Calculated properties

We ran DD-PBE0 on HSE06 geometries on a Hf-on-Al substitution in wurtzite AlN in No. 186 (charge 0, spin 1/2, about Cs symmetry, nucleus: Al with 4 N at 1.87 to 1.89 Å, 3.26 Å from the atom with the most spin) (remark: the isotropic part lacks core polarization) and found that its isotropic ²⁷Al hyperfine coupling a is 35.3 MHz and its axial ²⁷Al hyperfine coupling b (A∥ = a + 2b) is 1.69 MHz.
We ran ωB97M-V//r²SCAN+rVV10 on the etch step HCl(g) → Cl (on 1 Ti) + H (on 1 O), with the surface's Ti-F formed (HCl splitting its H-Cl bond, starting over Ti and O) on (001) face of fluorinated anatase TiO2 with a terminal F coverage of 4.7 per nm² (surface unit cell of 1.28 nm²) (remark: not checked against measurements; other bonds change too) and found that its energy of the same dissociation (from the separated reactants to its lowest product found, which may be bonded otherwise than in the equation) is -0.70 eV.